Calculated properties

Ga4Ir2Mn (I4_1/a) was studied in r²SCAN, where its magnetic moment per atom equals 0.00 Bohr magnetons per atom.

BFS (P-3m1) was studied in rev-vdW-DF2, where its magnetic moment per atom equals 0.00 Bohr magnetons per atom.

Cd2TeSe (P3m1) was studied in rev-vdW-DF2, where its magnetic moment per atom equals 0.00 Bohr magnetons per atom.

GeLuRh (Pnma) was studied in GGA-PBEsol, where its magnetic moment per atom equals 0.00 Bohr magnetons per atom.

FeMgO3 (R3) was studied in r²SCAN, where its magnetic moment per atom equals 0.00 Bohr magnetons per atom.

Ba3Cl2Ga2O5 (I4/mmm) was studied in r2SCAN+rVV10, where its magnetic moment per atom equals 0.00 Bohr magnetons per atom.

Within GGA-PBE, KBeAs (P63/mmc) is found to have a magnetic moment per atom of 0.00 Bohr magnetons per atom.

CrNb2Se4 (C2/m) was studied in GGA-PBE, where its magnetic moment per atom equals 0.00 Bohr magnetons per atom.

Within r²SCAN, AsRhTi (Pnma) is found to have a magnetic moment per atom of 0.00 Bohr magnetons per atom.

Within r2SCAN+U, Mn2UO6 (C2/m) is found to have a magnetic moment per atom of 0.00 Bohr magnetons per atom.

CsO3P (Pnma) was studied in r²SCAN, where its magnetic moment per atom equals 0.00 Bohr magnetons per atom.

Within GGA-PBE, CrNi (P4/mmm) is found to have a magnetic moment per atom of 0.00 Bohr magnetons per atom.

Experimentally, Cr2MnO4 (Fd-3m) has a saturation moment per atom of 0.166 μB (spinel). Within r²SCAN, spinel Cr2MnO4 is found to have a magnetic moment per atom of 0.14 Bohr magnetons per atom.

Within r²SCAN, As2S3U5 (R-3m) (remark: the magnetic order is undecided) is found to have a magnetic moment per atom of 0.76 Bohr magnetons per atom.

Within r2SCAN+rVV10, CsSn2Te6Tl (P1) is found to have a magnetic moment per atom of 0.00 Bohr magnetons per atom.

AlCu2GaS4 (I-4) was studied in r²SCAN, where its magnetic moment per atom equals 0.00 Bohr magnetons per atom.

tetragonal BiClO (P4/nmm) was studied in HSE06+D3, where its magnetic moment per atom equals 0.00 Bohr magnetons per atom.

Within r2SCANh, CdS2O7 (P21) is found to have a magnetic moment per atom of 0.00 Bohr magnetons per atom.

Cd2Cl5Tl (P-3m1) was studied in HSEsol, where its magnetic moment per atom equals 0.00 Bohr magnetons per atom.

Within r²SCAN, MnVO4 (I41md) is found to have a magnetic moment per atom of 0.67 Bohr magnetons per atom.

Within r²SCAN, Li5N4Re (Pmmn) is found to have a magnetic moment per atom of 0.00 Bohr magnetons per atom.

BiMn2NaO6 (R3) was studied in r2SCAN+U, where its magnetic moment per atom equals 0.60 Bohr magnetons per atom.

B6S6V7 (P-31m) was studied in GGA-PBE, where its magnetic moment per atom equals 0.11 Bohr magnetons per atom.

Within r2SCAN+rVV10, ScVCO2 (P3m1) is found to have a magnetic moment per atom of 0.00 Bohr magnetons per atom.